* PbCdSn₂Se₂S₂ (C2/m, no. 12): PET-MAD-S 1.6 (machine-learned potential) (remark: doubtful: the cell and its end members may not have kept one structure) E_mix (ref. PbCdSn₂Se₄ and PbCdSn₂S₄, both C2/m) 3.390 meV/atom